## indium zinc oxide (amorphous, 1 In per 5 Zn), O atom (bonded to 4 Zn; 2.38 Å from the defect) at interstitial H (charge +1; as a hydroxyl; nearest metals Zn at 2.3 Å, Zn at 2.4 Å, Zn at 2.4 Å, Zn at 2.5 Å and Zn at 2.9 Å)
LAK on r2SCAN geometries results
remark: such values missed their lab check; a learned potential made the glass; includes a lasting rearrangement of the glass; the sign means little, as η is near 1
nuclear quadrupole coupling constant C_Q of ¹⁷O: -1.94 MHz